Simulation summary

Task: estimate the SevenNet-l3i5 (machine-learned potential) result for a neutral Al vacancy in LaAl2Pb2 in P-3m1 (30-atom cell, from the pure elements).
Answer: ΔE_f -0.13 eV

Task: estimate the WC result for K4Na4AsPCl2 in Pm.
Answer: energy of mixing ΔE_mix (reference states: K2Na2PCl and K2Na2AsCl, both in space group Pmn21) 0.467 meV per atom

Task: estimate the PET-OMat-S (machine-learned potential) result for CsCl-type SiRu(110) surface (4.1 Å film).
Answer: specific surface energy 1.75 J m-2

Task: estimate the MACE-MPA-0 (machine-learned potential) result for the (010) surface plane of VCo2NiSi2 (vanadium cobalt nickel silicide) in P21/m (3.5 Å film).
Answer: specific surface energy 2.07 J m-2